Simulation summary

Calculations on CdBe2Se3 (Fdd2) with r²SCAN yield a V_zz(Cd) of 2.97 ×10²¹ V/m² and an electric field gradient asymmetry η at the cadmium nucleus of 0.03.

Calculations on K2InPuCl6 (P21/c) with r2SCAN+U yield a V_zz(K) of 1.10 ×10²¹ V/m², an electric field gradient asymmetry η at the potassium nucleus of 0.67, a K quadrupolar coupling constant C_Q (absolute value) of 1.61 MHz, a max. NQR freq. (K) of 0.864 MHz, a V_zz(In) of -1.68 ×10²¹ V/m² and an electric field gradient asymmetry η at the indium nucleus of 0.62.